When Na3Li2UO6 (C2/m) is calculated with r2SCAN, the theoretical band gap is 0.00 eV.